With r2SCAN on HSE06 geometries, we obtain for Se at the O position (Se<sub>O</sub>) in alpha-quartz silicon(IV) oxide (charge +1, spin 1/2, about C1 symmetry, nucleus: O with 2 Si at 1.62 Å, 3.12 Å from the atom with the most spin) a quadrupole coupling eQVzz/h of ¹⁷O of -5.08 MHz and a net spin on the atom (in its Voronoi cell) of 0.033 electrons.